DFT results

We ran LAK on r2SCAN geometries on a Ga atom (bonded to 4 O; 3.30 Å from the defect) at an O vacancy (charge +2; the missing O was bonded to 3 In and 1 Ga; nearest metals In at 2.1 Å, Ga at 2.3 Å, In at 2.5 Å, In at 3.0 Å and Ga at 3.3 Å) in amorphous InGaZnO4 (remark: such values missed their lab check; a learned potential made the glass; includes a lasting rearrangement of the glass) and found that its ⁷¹Ga quadrupolar coupling constant C_Q is 24.3 MHz. We ran HSE06 on r2SCAN geometries on a Ga atom (bonded to 4 O at 1.82 to 1.87 Å) (the 3rd highest in coupling of 3 such) in a-InGaO (In:Ga = 1:1) (defect-free, quenched sample 4) (remark: such values missed their lab check; a learned potential made the glass) and found that its ⁷¹Ga quadrupolar coupling constant C_Q is 15.2 MHz. We ran r2SCAN with semicore states on a Ga atom (bonded to 4 O at 1.80 to 1.88 Å) in amorphous InGaZnO_x (In/Ga/Zn molar ratio 3/1/2) (defect-free, quenched sample 3) (remark: such values missed their lab check; a learned potential made the glass) and found that its ⁷¹Ga quadrupolar coupling constant C_Q is 11.3 MHz. We ran r2SCAN with semicore states on a Ga atom (bonded to 4 O at 1.78 to 1.88 Å) in amorphous In-Ga oxide (In:Ga = 3:1) (defect-free, quenched sample 4) (remark: such values missed their lab check; a learned potential made the glass) and found that its ⁷¹Ga quadrupolar coupling constant C_Q is 30.3 MHz.